DFT results

Crystal  Case  Functional  Remark  Result
boron and lanthanum co-doped AlN, hexagonal BN-like polymorph with planarity enforced, 8.33% and 8.33% of cation sites respectively  stress-free, one quasi-random Al40B4La4N48 cell  DFT-PBEsol  not checked against measurements  cell length a 3.373 Å; c-axis length 4.281 Å
strontium and zirconium co-doped AlN, hexagonal BN-like polymorph with planarity enforced, 4.17% and 4.17% of cation sites respectively  stress-free, one quasi-random Al44Sr2Zr2N48 cell  r2SCAN+rVV10  not checked against measurements  cell length a 3.347 Å; c-axis length 4.246 Å
gallium and yttrium co-doped AlN, hexagonal BN-like polymorph with planarity enforced, 4.17% and 4.17% of cation sites respectively  stress-free, one quasi-random Al44Ga2Y2N48 cell  DFT-r2SCAN  not checked against measurements  cell length a 3.325 Å; c-axis length 4.212 Å
BaTiO3 (perovskite, 8 f.u. cell, 4 Nd in place of Ba, 4 Al in place of Ti)  one quasi-random cell, stress-free, space group Cc, pseudocubic axes a ≤ b ≤ c  DFT (LDA)  not checked against measurements  a-axis length 3.831 Å; b lattice parameter 3.831 Å; cell length c 3.839 Å; V per formula unit 56.35 Å³; average M–X–M angle between connected octahedra 169.8 degrees; max. cell-angle deviation from 90° 0.2 degrees
layered hexagonal (held flat) AlN with Zn on 16.7% of the cation sites and Ti on 16.7% of the cation sites  clamped to the wurtzite phase's (0001) plane at +1% biaxial strain, one quasi-random Al32Zn8Ti8N48 cell  DFT-PBEsol  not checked against measurements  cell length a 3.200 Å; c-axis length 4.452 Å
lithium and silicon co-doped AlN, hexagonal BN-like polymorph with planarity enforced, 2.08% and 4.17% of cation sites respectively  stress-free, one quasi-random Al45Si2LiN48 cell  DFT-PBEsol  not checked against measurements  cell length a 3.296 Å; c-axis length 4.139 Å
polar orthorhombic (Pca21) ZrO2 with Ga on 3.12% of the cation sites and V on 3.12% of the cation sites  stress-free, one quasi-random Zr30GaVO64 cell  DFT-HSE06  not checked against measurements  cell length a 5.297 Å; unit-cell parameter b 5.043 Å; c-axis length 5.073 Å
rock salt AlN with Mg on 25% of the cation sites and V on 12.5% of the cation sites  stress-free, one quasi-random Al30Mg12V6N48 cell  DFT-PBEsol  not checked against measurements  cell length a 4.127 Å
co-substituted layered hexagonal Al0.75Sc0.25N (no buckling allowed) with Be at a cation fraction of 8.33% and O at an anion fraction of 8.33%  stress-free, one quasi-random Al32Sc12Be4N44O4 cell  DFT-r2SCAN  not checked against measurements  cell length a 3.353 Å; c-axis length 4.317 Å
rutile-phase TiO2 containing 1 P in place of Ti and 1 N in place of O per 16 formula units  lowest arrangement found, stress-free, space group Cm, the ideal rutile cell's axes a ≤ b  DFT (LDA)  not checked against measurements; the rutile cell is partly reconstructed; the rutile cell can't hold a distortion that may lower it  a-axis length 4.563 Å; b lattice parameter 4.615 Å; cell length c 2.921 Å; V per formula unit 30.76 Å³
polar orthorhombic (Pca21) ZrO2 with Ca on 6.25% of the cation sites and Nb on 12.5% of the cation sites  stress-free, one quasi-random Zr26Nb4Ca2O64 cell  DFT-r2SCAN  not checked against measurements  cell length a 5.287 Å; unit-cell parameter b 5.064 Å; c-axis length 5.109 Å
anatase TiO2 with 1 Lu for Ti and 1 F for O in 16 formula units  lowest arrangement found, stress-free, space group Pm, the ideal anatase cell's axes a ≤ b  DFT-PBEsol  not checked against measurements  a-axis length 3.778 Å; b lattice parameter 3.793 Å; cell length c 9.717 Å; V per formula unit 34.81 Å³; max. cell-angle deviation from 90° 0.1 degrees